[r2SCAN] polar Pca2₁ phase of HfO2 with 3.12 cat.% Ca and compensating vacancies on 1.56% of O sites, (001) film at -1% biaxial strain, one quasi-random Hf31CaO63 cell, single domain, axis 1 the long one and 3 along the polarization as counted from fluorite (remark: not checked against measurements): elastic constant C11 = 415 GPa, elastic constant C22 = 406 GPa, elastic constant C33 = 415 GPa, elastic constant C23 = 140 GPa, elastic constant C13 = 127 GPa, elastic constant C12 = 171 GPa
[PBE0-D3(BJ)/SMD//B3LYP-D4] aqueous cleavage of the Si-O bond of C6H18O3Si3 (SMILES C[Si]1(C)O[Si](C)(C)[O:2][Si:1](C)(C)O1, between its mapped atoms) by water, 3 further explicit waters, in pure water, an alternative to the lowest path found, associative path (remark: this method missed its lab check): Gibbs energy barrier at 25 °C (largest rise from the reactants or any minimum reached first) = 145.8 kJ/mol
[RPBE//rev-vdW-DF2] reaction Hf(N(CH3)2)2(NH2)* → Hf(N(CH3)2)2(NH)* + H* on Hf/N-terminated HfN(100) (remark: the program warned about an electronic state; the barrier may be too low, as DFT didn't follow the whole path): activation barrier from the adsorbed reactant = 0.84 eV
[HSE06] baddeleyite-type HfO2, W at an interstitial site, charge -3, spin 1/2, about C1 symmetry (remark: this charge is never the stable one): net spin on all the Hf atoms = 0.22 electrons, net spin on all the O atoms = 0.33 electrons, net spin on all the W atoms = 0.45 electrons
[PBEsol ΔSCF on r2SCAN+rVV10 geometries] pristine CoSi2(111) terminated by a complete Si–Co–Si triple layer, Cl atom (in BCl2; bonded to B, and to Si of the surface) of reacted BCl3 (split into BCl2 (on Co and Si) and Cl (on Co and Si)), coverage 0.91 per nm² (remark: not checked against measurements; other products may be lower): core-level Cl 2p3/2 binding-energy shift (relative to Cl bonded to B in gaseous BCl3, after adding the adsorbate-free surface's work function) = -2.39 eV
[RPBE on r2SCAN geometries] Li_Ru substitutional defect in amorphous Ru50Ta50, mean over sites (remark: not checked against measurements; a learned potential made the glass; only 2 sites gave a value): substitution energy (against bulk Li and bulk Ru) = 0.85 eV
[r2SCAN ΔSCF on HSE06 geometries] SiO2 on Si(001) under 1.5% biaxial compression, Si atom (bonded to 4 O at 1.59 to 1.61 Å; 6.1 Å into the amorphous SiO2 from the interface) in a stack (remark: atoms' shifts narrowly missed their lab check; one small model of the interface; the frozen core made Si's shifts 12% too large in test molecules; includes this model's interface dipole): core-level Si 2p binding-energy shift (relative to the mean line inside the Si) = 4.17 eV
[HSE06 on r2SCAN geometries] a-InGaZnO4 (cooling rate 3 K/ps), O atom (bonded to 1 In, 1 Ga and 2 Zn at 1.87 to 2.24 Å), defect-free, quenched sample 2 (remark: such values missed their lab check; a learned potential made the glass): quadrupole coupling C_Q of ¹⁷O = -3.02 MHz
[transition-state theory on r2SCAN+rVV10] low-k organosilicate glass (SiCOH) with a 1:1 CH3:Si ratio (Si22C22O33H66 supercell), reaction Si-CH3 + HF → Si-F + CH4 of one molecule with one Si-CH3 bond, at one 1.84 Å bond picked as typical, with the attacked Si bonded to 3 O and 1 C, and the leaving C to 3 H and 1 Si at angles of 110°, 111° and 112° to the bond (remark: not checked against measurements; the glass is a bond-switching model; no tunnelling or back reaction): log10 of the prefactor in s⁻¹ (including the zero-point term, 25 °C) = 13.7, log10 of the rate constant in s⁻¹ (once the molecule is beside the bond, 400 °C) = -1.5, log10 of the rate per bond in s⁻¹ (in equilibrium with the gas at 1 bar, 400 °C) = -4.7, log10 of the prefactor in s⁻¹ (including the zero-point term, 400 °C) = 12.8, log10 of the rate constant in s⁻¹ (once the molecule is beside the bond, 900 °C) = 4.3, log10 of the rate per bond in s⁻¹ (in equilibrium with the gas at 1 bar, 900 °C) = -0.3
[r2SCAN-D4//ωB97X-D3(BJ)] e + Pt(CO)2(PF3) → CO + Pt(CO)(PF3)+ + 2e (dissociative ionization, gas phase) (remark: not checked against measurements): thermochemical threshold energy at 0 K = 10.30 eV
[harmonic transition-state theory on RPBE//rev-vdW-DF2] reaction AlH3(N(CH3)3)* → AlH2(N(CH3)3)* + H* on Al/Ni-terminated NiAl(110) precovered with 22.4 Ni per nm², 0.94 nm² cell (remark: a bond is so stretched that an adsorbate may be little more than its pieces; an adsorbed state may be short-lived; it may split as it lands; may be too fast, as any rise to the separated fragments isn't counted): log10 of the forward rate constant in s⁻¹ (200 °C) = 13.0, log10 of the forward rate constant in s⁻¹ (300 °C) = 13.1, log10 of the forward rate constant in s⁻¹ (400 °C) = 13.1
[ωB97M-V/C-PCM//B3LYP-D4] the aqueous cleavage of the Si-Si bond of SiH2(OH)-Si(SiH3)3 (a cluster model of silicon) by OH⁻, 3 further explicit waters, etchant at 1 mol/L, associative path (remark: this method missed its lab check; in ωB97M-V/SMD it lies below a neighboring minimum, so is no barrier from that side): Gibbs energy of the second transition state relative to the separated reactants (Si-Si breaks, 25 °C) = -7.6 kJ/mol
[ωB97M(2) with measured sublimation enthalpies and rev-vdW-DF2's formation energy of the solid] reaction Ta(N(CH3)2)5(g) + 2 SiH4(g) → TaSi2(s) + 5 HCN(g) + 9 H2(g) + 5 CH3(g) (remark: the same calculation in ωB97M-V missed its lab check): reaction enthalpy at 298 K = 15.39 eV
[rev-vdW-DF2//r2SCAN+rVV10] EtOH adsorbed on 4H-SiC(0001), with one OH on each top Si atom, coverage 1.02 per nm², intact (remark: not checked against measurements; an idealized termination): adsorption energy (negative if bound) = -0.53 eV
[scalar-relativistic r2SCAN] isolated neutral Li–Ni atom pair, lowest electronic state found: highest occupied orbital energy (0.3 Å apart) = -3.29 eV, highest occupied orbital energy (0.35 Å apart) = -3.31 eV, highest occupied orbital energy (0.4 Å apart) = -3.34 eV, highest occupied orbital energy (0.45 Å apart) = -3.38 eV, highest occupied orbital energy (0.5 Å apart) = -3.42 eV, highest occupied orbital energy (0.6 Å apart) = -3.48 eV
[ωB97M-V//ωB97X-D3(BJ)] gaseous W(NH2)⁺, cation of: amidotungsten: ground-state spin multiplicity = 5
[rev-vdW-DF2] adsorbed CH3C(CH3)N on Mo(110) (remark: this method missed its lab check): formation energy (against CH4(g), NH3(g) and H2(g)) = 0.67 eV
[PBEsol at r2SCAN's lattice] zincite (ZnO), Si at the Zn position, charge +2, C3v symmetry, local vibrational mode: the 2nd highest of 3, mainly a stretch of O-Si (remark: its lab check passed, but had no case like this): harmonic wavenumber = 796 cm-1
[rev-vdW-DF2] an adlayer of atomic Ti on Si-terminated C49-TiSi2(021) (axes a < c < b), 1.36 nm² cell (remark: lies above a mixture of thinner and denser layers in rev-vdW-DF2): work function (8.8 per nm²) = 3.87 eV, mean Bader charge per adsorbate (8.8 per nm²) = 0.60 e
[transition-state theory on rev-vdW-DF2//r2SCAN+rVV10] clean Si(001)-2×1, reaction H2O(g) → OH* + H* (dissociative adsorption; OH goes to the Si atom and H to the Ge atom) at neighbouring atoms of two dimers in one row (bare Si and bare Ge), 2.36 nm² cell (remark: r2SCAN+rVV10 missed its lab check on barriers; the path was followed in a higher electronic state): log10 of the rate of crossing the barrier in s⁻¹ (from the gas at 1 Torr, per free site, 400 °C) = 4.4, log10 of the rate of crossing the barrier in s⁻¹ (from the gas at 1 Torr, per free site, 600 °C) = 3.9, log10 of the rate of crossing the barrier in s⁻¹ (from the gas at 1 Torr, per free site, 800 °C) = 3.6, log10 of the rate of crossing the barrier in s⁻¹ (from the gas at 1 Torr, per free site, 1000 °C) = 3.4
[r2SCAN+rVV10] substitutional Nb at the W site in a freestanding 2H-WSe2 monolayer under a compressive biaxial strain of 2% (remark: depends on the cell's size; a carrier spreads over the cell; not checked against measurements): formation energy when neutral (from bcc Nb and bcc W) = -0.82 eV
[r2SCAN] Si(111), with one H on each top Si atom, then modified (added H: 1.7 per nm²), recoil ejection of SiH from the surface, kick along the outward normal to the group SiH as a whole, which has 3 Si-Si bonds to the surface and whose Si lies 1.50 Å below the highest atom, 1.15 nm² cell at 0 K: mean length of its Si-Si bonds to the surface (before the kick) = 2.38 Å, Si-H bond length within the group (before the kick) = 1.50 Å, total Bader charge of the group (before the kick) = 0.00 e
[ωB97M-V//PBE0-D3(BJ)] gaseous MnF: energy of the broken-symmetry quintet relative to the septet = 22.9 kJ/mol
[r2SCAN+rVV10] wurtzite GaN co-doped with Ca (12.5% of cation sites) and Sn (12.5% of cation sites), stress-free, one quasi-random Ga36Ca6Sn6N48 cell: mean Born effective charge of Ga (perpendicular to c) = 2.69 e, mean Born effective charge of Ga (along c) = 2.78 e, mean Born effective charge of Sn (perpendicular to c) = 3.25 e, mean Born effective charge of Sn (along c) = 3.41 e, mean Born effective charge of Ca (perpendicular to c) = 2.13 e, mean Born effective charge of Ca (along c) = 2.22 e
[r2SCAN+rVV10] polar Pca2₁ phase of Hf0.5Zr0.5O2 with 3.12 cat.% Mg and compensating vacancies on 1.56% of O sites, (001) film at -1% biaxial strain, one quasi-random Zr16Hf15MgO63 cell, single domain, axis 1 the long one and 3 along the polarization as counted from fluorite: clamped-ion piezoelectric constant e33 = 0.62 C/m², internal-strain part of the piezoelectric constant e33 = -1.63 C/m², clamped-ion elastic constant C33 = 442 GPa
[r2SCAN molecular dynamics] rearranged form of bare β-Si3N4(0001), recoil ejection of N from the surface, kick along the outward normal to the N atom, which has 2 N-Si bonds to the surface and is outermost, 1.50 nm² cell at 0 K (remark: not checked against measurements): outward kinetic energy left to the N once it has escaped (estimated after a recoil of 8.82 eV) = 0.10 eV, outward kinetic energy left to the N once it has escaped (estimated after a recoil of 10.75 eV) = 2.51 eV
[ωB97X-D3(BJ)] gaseous W(O)H2⁻, doublet, anion of: dihydridooxotungsten (remark: a ground state's spin is unsure): Hirshfeld charge on the W atom = -0.15 e, Hirshfeld charge on the O atom = -0.43 e, Hirshfeld charge on each H atom = -0.21 e, Hirshfeld spin population on the W atom = 0.98, Hirshfeld spin population on the O atom = -0.02, Hirshfeld spin population on each H atom = 0.02
[PBEsol on r2SCAN geometries] Mo on Ru's site in amorphous Ru50Ta50, mean over sites (remark: not checked against measurements; a learned potential made the glass; only 2 sites gave a value; sites were chosen for an easy hop of the host's atom): binding energy to a neighbouring Ru vacancy (positive if they attract) = -0.06 eV, barrier to hop into a neighbouring Ru vacancy = 0.40 eV
[binary-encounter-Bethe (BEB) theory on Hartree-Fock orbitals with an ωB97M-V threshold] gaseous MnCl(CO)3, name: tricarbonylchloromanganese (remark: not checked against measurements; its ionization threshold is unsure; Hartree-Fock's electronic state may differ from DFT's): electron-impact ionization rate coefficient (Maxwellian electrons, kT = 2 eV) = 1.9e-16 m³/s, electron-impact ionization rate coefficient (Maxwellian electrons, kT = 3 eV) = 1.6e-15 m³/s, electron-impact ionization rate coefficient (Maxwellian electrons, kT = 5 eV) = 1.1e-14 m³/s, electron-impact ionization rate coefficient (Maxwellian electrons, kT = 10 eV) = 6.8e-14 m³/s
[r2SCAN on r2SCAN+rVV10 geometries] a-SiCN:H (39 at.% H, Si36N22C28H54), one CO molecule, at one cell's lowest site, centred 2.4 Å from the nearest atom of the undisturbed glass, closest contact C to H 2.45 Å (remark: not checked against measurements; the glass is a bond-switching model; for the intact gas, which may also react with the glass): solution energy (from the free gas, negative if bound) = 0.07 eV
[r2SCAN+rVV10//rev-vdW-DF2] solid Al(PMe3)Cl3, molecular crystal, space group P21/m, 2 formula units per primitive cell (remark: the same calculation in rev-vdW-DF2 missed its lab check on differences between like compounds; melting and decomposition are ignored): log10 of the vapor pressure in Pa (25 °C) = -2.4, log10 of the vapor pressure in Pa (75 °C) = 0.2, log10 of the vapor pressure in Pa (125 °C) = 2.1, log10 of the vapor pressure in Pa (175 °C) = 3.6, sublimation temperature at a vapor pressure of 1 Torr = 398 K
[rev-vdW-DF2 on r2SCAN+rVV10 geometries] hydrogenated amorphous silicon nitride (SiN:H) with 20% H (modelled as Si44N62H26), one Kr atom, at one cell's bottleneck, in a ring of 9 Si and 9 N atoms, centred 1.71 Å from the nearest atom of the undisturbed glass, closest contact Kr to H 2.30 Å (remark: not checked against measurements; the glass is a bond-switching model): barrier to permeation (highest point of the easiest path through the glass, relative to the free gas) = 2.34 eV, barrier to diffusion (highest point of the easiest path through the glass, relative to the lowest site) = 2.73 eV